First-principles data

With hybrid DFT (HSE06), we obtain for SrCrTcO6 (P312) a calculated minimum direct band gap of 1.03 eV.
With r2SCAN+rVV10, we obtain for TcCs2I5Br (I4mm, #107) an electric field gradient V_zz at Cs of 0.71 ×10²¹ V/m², a η_Q(Cs) of 0.23, a magnitude of C_Q(Cs) of 0.059 MHz, a position of the highest-frequency peak in the cesium NQR spectrum of 0.013 MHz, an electric field gradient V_zz at Tc of -0.87 ×10²¹ V/m² and a η_Q(Tc) of 0.10.
With DFT (r2SCAN), we obtain for Rb2HgC2O6 (C2/m, #12) a hole eff. mass (b direction) of 0.58 m_0 and a hole effective mass at 11° from the normal to the bc plane of 32 m_0.
Calculations on Ti6CuC4 (Cmcm) with DFT (r2SCAN) yield a calculated bandgap energy of 0.00 eV.
Calculations on InIrCa2C (P4/mmm, #123) with DFT (r2SCAN) yield an E_form of -0.43 eV atom⁻¹.
With r2SCAN+rVV10, we obtain for RuAgCsCl6 (C2, #5) a closest Ru–Cl contact distance of 2.31 Å, a closest Ag–Cl contact distance of 2.63 Å and a closest Cs–Cl contact distance of 3.38 Å.
With r2SCAN+rVV10, we obtain for Bi2MnEr6 (P-62m, #189) (remark: metallic, and in good metals electrons carry most of the heat) a B/G of 1.69, a compressional wave velocity of 3.30 km/s, a sound velocity v_T (shear mode) of 1.90 km/s, an average speed of sound of 2.11 km/s, a Debye temperature θ_D of 209 K and a theoretical minimum κ_L of 0.44 W/m·K.
With DFT (r2SCAN), we obtain for AgZr3O (Cmcm, #63) a PDOS(E_F) of zirconium 4d orbitals per eV per atom of Zr of 0.78, a PDOS(E_F) of silver 4d orbitals per eV per atom of Ag of 0.10 and a PDOS(E_F) of oxygen 2p orbitals per eV per atom of O of 0.031.
Calculations on SnZn2Ag4 (I4/mmm, #139) with DFT (r2SCAN) yield a real part of the dielectric constant at a wavelength of 633 nm of -21 and an imaginary part of the dielectric function at 633 nm of 19.
Calculations on Ba2VB2O6 (C2/m, #12) with r2SCAN+U yield a Ba 5p orbital occupancy per atom of 5.9, a centroid of the occupied Ba 5p PDOS (E_VBM = 0) of -13.09 eV, a V 3d orbital occupancy per atom of 3.5, a centroid of the occupied V 3d PDOS (E_VBM = 0) of -0.95 eV, a B 2p orbital occupancy per atom of 1.0 and a centroid of the occupied B 2p PDOS (E_VBM = 0) of -6.65 eV.
With DFT (r2SCAN), we obtain for Ga2Ni2Sr (P4/nmm, #129) a spectral reflectance R(λ) at 450 nm of 53 %, a spectral reflectance R(λ) at 550 nm of 62 %, a spectral reflectance R(λ) at 633 nm of 65 % and a spectral reflectance R(λ) at 650 nm of 66 %.
Calculations on Al2Ba3As4 (C2/c, #15) with r2SCAN+rVV10 shifted to the HSE06 gap yield a static index of refraction (electronic only) of 2.92, an electronic dielectric constant of 8.51, a RI at 589 nm of 3.67, a double refraction at long wavelengths of 0.108, a Δn at 589 nm of 0.230 and a direct absorption onset at α = 1 μm⁻¹ of 2.00 eV.
Calculations on Sn4Ni (Ccce, #68) with DFT (r2SCAN) yield a closest Ni–Sn contact distance of 2.70 Å.
Calculations on LaGe5 (Immm, #71) with DFT (r2SCAN) yield an ε_2^inter(3 eV) of 17 and an ε_2^inter(5 eV) of 7.4.
With r2SCAN+U+rVV10, we obtain for UCuI6 (C2, #5) an atomic volume of 39.0 Å³ per atom.
With DFT (r2SCAN), we obtain for PdRh2Mg2Sc5 (P4/mbm, #127) an abs. cross section per particle volume (small sphere in water, 400–700 nm) of 21 μm²/μm³ and an abs. cross section per particle volume (small sphere in water, 700–1350 nm) of 5.7 μm²/μm³.